DFT results

Formula	Symmetry	System	Functional	Result
BaAg3ZnTa3O12	R-3	neutral O vacancy, O-rich	DFT (r2SCAN)	defect formation enthalpy ΔHf 1.18 eV
Ca4Cd2As2Se3	P-3m1	-	r²SCAN+rVV10	shear modulus μ 35 GPa; Young's modulus 87 GPa
Sr4Cu3Sb4S12(100)	P1	-	DFT (r2SCAN)	r2SCAN E_ads(H2O, molecular) -0.79 eV
Bi6VO12(10-11)	R-3	-	DFT (r2SCAN)	E_surf 0.13 J m-2
K2Ba3Ag18	R-3m	-	r²SCAN+rVV10	shear modulus μ 15 GPa; Young's modulus 39 GPa
KBaRh3PtBi4	P1	-	r²SCAN+rVV10	average volume per atom 24.7 Å³/atom
Zr5Ge4	Pnma	-	DFT (r2SCAN)	B0 129 GPa
Cs11Sb3O13	P1	-	DFT (r2SCAN)	magnetization M 0.00 Bohr magnetons per atom